First-principles data

## Si(100)-(2×1) slab fully H-capped at the dimers, one H per dimer atom, etch step (*Si)2(*SiH)SiF + H2O(g) → (*Si)2SiF(OH) + *SiH2 (H2O breaking the Si-Si dimer bond), 1.18 nm² cell
transition-state theory on rev-vdW-DF2//r2SCAN+rVV10 results
remark: r2SCAN+rVV10 missed its lab check on barriers
log10 of the rate of crossing the barrier in s⁻¹ (from the gas at 1 Torr, per free site, 25 °C): -11.6
log10 of the rate of crossing the barrier in s⁻¹ (from the gas at 1 Torr, per free site, 250 °C): -5.6
log10 of the rate of crossing the barrier in s⁻¹ (from the gas at 1 Torr, per free site, 600 °C): -2.3
log10 of the rate constant of crossing the barrier in s⁻¹ (from the adsorbed state, 25 °C): -5.2
log10 of the rate constant of crossing the barrier in s⁻¹ (from the adsorbed state, 250 °C): 1.9

## α-cristobalite SiO2(101) surface with a single-silanol density of 4.9 nm⁻², reaction O-SiMe3* + OH → O-SiMe2(OH)* + Me (ligand's substitution by a radical; following O-H* + SiMe3(NMe2) → O-SiMe3* + HNMe2; the grafted Si is bonded to one O of the surface), 1.63 nm² cell
transition-state theory on HSE06-D3(BJ)//r2SCAN+rVV10 results
remark: not checked against measurements; a barrierless path may exist; other bonds change too
log10 of the rate of crossing the barrier in s⁻¹ (from the gas at 1 Torr, per free site, 100 °C): -0.2
log10 of the rate of crossing the barrier in s⁻¹ (from the gas at 1 Torr, per free site, 200 °C): 0.4
log10 of the rate of crossing the barrier in s⁻¹ (from the gas at 1 Torr, per free site, 300 °C): 0.8
log10 of the rate of crossing the barrier in s⁻¹ (from the gas at 1 Torr, per free site, 400 °C): 1.1